DFT results

1. 4Hb-TaS2 in P63/mmc, (0001) surface: r²SCAN+rVV10 surface formation energy 0.21 J m⁻²